First-principles data

At the DFT (r2SCAN) level, Au2NaRb3Sb2 (#6) shows a V/N of 35.0 Å3/atom. At the hybrid DFT (HSE06) level, Ge2Bi2S5 (#164) (P-3m1 ordering, 14% unlike pairs) shows a theoretical electronic band gap of 0.00 eV. According to DFT-PBEsol, TlCs2Br3 (#71) (remark: doubtful) has a harmonic mean of the directional hole effective masses of 1.211 m_0. At the SCAN+rVV10 level, Ni2UGe2 (#139) ((100) in-plane biaxial strain of +2%) shows a total magnetic moment per atom of 0.00 μ_B/atom.